Aluminum substituting for hafnium paired with a hydrogen interstitial (Al_Hf–H_i) in polar orthorhombic hafnia (space group Pca21, #29) (charge +1, spin 1/2, about C1 symmetry, nucleus: Hf with 7 O at 2.04 to 2.23 Å, 2.04 Å from the atom with the most spin) was studied in HSE06 hybrid DFT (remark: a lower, rearranged state exists; the electron may be partly the host's own; the isotropic part lacks core polarization), where its ¹⁷⁷Hf principal hyperfine coupling constant (smallest in magnitude) equals -24.7 MHz, its principal component of A(¹⁷⁷Hf) with the second-largest magnitude equals -26.2 MHz and its ¹⁷⁷Hf HFC principal value A_ii (greatest in magnitude) equals -27.0 MHz.